DFT results

Q: What does DFT-r2SCAN give for BaIr2O6 (R3)?
A: The bulk over shear modulus is 1.99, the longitudinal sound speed is 4.51 km/s, the transverse sound speed is 2.48 km/s, the mean sound speed is 2.76 km/s, the Debye temperature is 330 K and the minimum lattice thermal conductivity is 0.85 W/(m K).

Q: What does r²SCAN+rVV10 give for TlErS2 (R-3m, no. 166)?
A: The bulk over shear modulus is 1.73, the longitudinal sound speed is 3.67 km/s, the transverse sound speed is 2.10 km/s, the mean sound speed is 2.33 km/s, the Debye temperature is 237 K and the minimum lattice thermal conductivity is 0.51 W/(m K).

Task: estimate the DFT-r2SCAN result for Hf2ZnAl3 (P6_3/mmc, no. 194) (remark: metallic, and in good metals electrons carry most of the heat).
Answer: bulk over shear modulus 1.27, longitudinal sound speed 5.60 km/s, transverse sound speed 3.47 km/s, mean sound speed 3.83 km/s, Debye temperature 445 K and minimum lattice thermal conductivity 1.1 W/(m K)

Q: What does DFT-r2SCAN give for CdZnS2 (Cm, no. 8)?
A: The bulk over shear modulus is 2.80, the longitudinal sound speed is 4.74 km/s, the transverse sound speed is 2.33 km/s, the mean sound speed is 2.62 km/s, the Debye temperature is 277 K and the minimum lattice thermal conductivity is 0.66 W/(m K).

Task: estimate the DFT-r2SCAN result for Tb3Ru2Ge3 (Cmcm, no. 63) (remark: metallic, and in good metals electrons carry most of the heat).
Answer: bulk over shear modulus 1.83, longitudinal sound speed 4.49 km/s, transverse sound speed 2.52 km/s, mean sound speed 2.81 km/s, Debye temperature 307 K and minimum lattice thermal conductivity 0.72 W/(m K)

Task: estimate the DFT-r2SCAN result for ScNiIr2 (P4/mmm) (remark: metallic, and in good metals electrons carry most of the heat).
Answer: bulk over shear modulus 2.03, longitudinal sound speed 5.15 km/s, transverse sound speed 2.81 km/s, mean sound speed 3.14 km/s, Debye temperature 386 K and minimum lattice thermal conductivity 1.0 W/(m K)

Task: estimate the DFT-r2SCAN result for Sc3RhAl2 (P4/mmm, no. 123) (remark: metallic, and in good metals electrons carry most of the heat).
Answer: bulk over shear modulus 2.31, longitudinal sound speed 5.91 km/s, transverse sound speed 3.10 km/s, mean sound speed 3.46 km/s, Debye temperature 391 K and minimum lattice thermal conductivity 0.97 W/(m K)

Task: estimate the DFT-r2SCAN result for Ca2Au5Si2 (P4/mmm, no. 123) (remark: metallic, and in good metals electrons carry most of the heat).
Answer: bulk over shear modulus 8.32, longitudinal sound speed 3.14 km/s, transverse sound speed 1.01 km/s, mean sound speed 1.15 km/s, Debye temperature 128 K and minimum lattice thermal conductivity 0.40 W/(m K)

Task: estimate the r²SCAN+rVV10 result for ZnGa2TeSe3 (P1, no. 1).
Answer: bulk over shear modulus 1.68, longitudinal sound speed 3.87 km/s, transverse sound speed 2.23 km/s, mean sound speed 2.47 km/s, Debye temperature 251 K and minimum lattice thermal conductivity 0.54 W/(m K)

Q: What does DFT-r2SCAN give for SrSnSe2F (P4/nmm, no. 129) (remark: metallic, and in good metals electrons carry most of the heat)?
A: The bulk over shear modulus is 1.94, the longitudinal sound speed is 3.57 km/s, the transverse sound speed is 1.97 km/s, the mean sound speed is 2.20 km/s, the Debye temperature is 226 K and the minimum lattice thermal conductivity is 0.50 W/(m K).

Q: What does r²SCAN+rVV10 give for C20H16Cl2N2O4Zn2 (P-1)?
A: The bulk over shear modulus is 2.91, the longitudinal sound speed is 4.02 km/s, the transverse sound speed is 1.95 km/s, the mean sound speed is 2.20 km/s, the Debye temperature is 299 K and the minimum lattice thermal conductivity is 0.92 W/(m K).

Task: estimate the DFT-r2SCAN result for CaSnV2O8 (C2/m, no. 12).
Answer: bulk over shear modulus 1.72, longitudinal sound speed 5.59 km/s, transverse sound speed 3.20 km/s, mean sound speed 3.55 km/s, Debye temperature 438 K and minimum lattice thermal conductivity 1.1 W/(m K)

Q: What does DFT-r2SCAN give for Y5Co (C2/m, no. 12) (remark: metallic, and in good metals electrons carry most of the heat)?
A: The bulk over shear modulus is 1.56, the longitudinal sound speed is 4.08 km/s, the transverse sound speed is 2.40 km/s, the mean sound speed is 2.66 km/s, the Debye temperature is 258 K and the minimum lattice thermal conductivity is 0.52 W/(m K).

Q: What does DFT-r2SCAN give for La2Rh2Cd (P4/mbm, no. 127) (remark: metallic, and in good metals electrons carry most of the heat)?
A: The bulk over shear modulus is 3.89, the longitudinal sound speed is 3.57 km/s, the transverse sound speed is 1.56 km/s, the mean sound speed is 1.77 km/s, the Debye temperature is 184 K and the minimum lattice thermal conductivity is 0.46 W/(m K).

Q: What does DFT-r2SCAN give for Mg3PdAu2 (P4/mmm, no. 123) (remark: metallic, and in good metals electrons carry most of the heat)?
A: The bulk over shear modulus is 2.66, the longitudinal sound speed is 3.92 km/s, the transverse sound speed is 1.96 km/s, the mean sound speed is 2.20 km/s, the Debye temperature is 255 K and the minimum lattice thermal conductivity is 0.66 W/(m K).

Task: estimate the DFT-r2SCAN result for Mg2PtSn2 (C2/m, no. 12) (remark: metallic, and in good metals electrons carry most of the heat).
Answer: bulk over shear modulus 3.79, longitudinal sound speed 3.27 km/s, transverse sound speed 1.45 km/s, mean sound speed 1.63 km/s, Debye temperature 174 K and minimum lattice thermal conductivity 0.44 W/(m K)

Q: What does r²SCAN+rVV10 give for KPrSiS4 (P21)?
A: The bulk over shear modulus is 1.70, the longitudinal sound speed is 3.87 km/s, the transverse sound speed is 2.22 km/s, the mean sound speed is 2.47 km/s, the Debye temperature is 251 K and the minimum lattice thermal conductivity is 0.54 W/(m K).

Q: What does DFT-r2SCAN give for Y5Cu2Sb (I4/mcm, no. 140) (remark: metallic, and in good metals electrons carry most of the heat)?
A: The bulk over shear modulus is 2.58, the longitudinal sound speed is 4.12 km/s, the transverse sound speed is 2.08 km/s, the mean sound speed is 2.34 km/s, the Debye temperature is 237 K and the minimum lattice thermal conductivity is 0.54 W/(m K).

Task: estimate the DFT-r2SCAN result for La2RhZn (P2_1/m, no. 11) (remark: metallic, and in good metals electrons carry most of the heat).
Answer: bulk over shear modulus 3.69, longitudinal sound speed 3.21 km/s, transverse sound speed 1.43 km/s, mean sound speed 1.61 km/s, Debye temperature 162 K and minimum lattice thermal conductivity 0.39 W/(m K)

Q: What does DFT-r2SCAN give for SrRuTeO6 (P312, no. 149)?
A: The bulk over shear modulus is 2.27, the longitudinal sound speed is 5.52 km/s, the transverse sound speed is 2.91 km/s, the mean sound speed is 3.25 km/s, the Debye temperature is 400 K and the minimum lattice thermal conductivity is 1.1 W/(m K).

Q: What does DFT-r2SCAN give for Ba2Sr(PO4)2 (R-3m)?
A: The bulk over shear modulus is 2.13, the longitudinal sound speed is 5.22 km/s, the transverse sound speed is 2.80 km/s, the mean sound speed is 3.13 km/s, the Debye temperature is 385 K and the minimum lattice thermal conductivity is 1.0 W/(m K).

Task: estimate the r²SCAN+rVV10 result for Na2B2O4(OH)4·6H2O (P-1).
Answer: bulk over shear modulus 2.63, longitudinal sound speed 5.22 km/s, transverse sound speed 2.62 km/s, mean sound speed 2.94 km/s, Debye temperature 435 K and minimum lattice thermal conductivity 1.4 W/(m K)

Q: What does DFT-r2SCAN give for Ba2Au2In3 (C2/m, no. 12) (remark: metallic, and in good metals electrons carry most of the heat)?
A: The bulk over shear modulus is 2.72, the longitudinal sound speed is 2.83 km/s, the transverse sound speed is 1.41 km/s, the mean sound speed is 1.58 km/s, the Debye temperature is 153 K and the minimum lattice thermal conductivity is 0.33 W/(m K).

Q: What does DFT-r2SCAN give for BaCaGa2Si2 (P6_3/mmc, no. 194) (remark: metallic, and in good metals electrons carry most of the heat)?
A: The bulk over shear modulus is 1.27, the longitudinal sound speed is 5.18 km/s, the transverse sound speed is 3.21 km/s, the mean sound speed is 3.54 km/s, the Debye temperature is 365 K and the minimum lattice thermal conductivity is 0.77 W/(m K).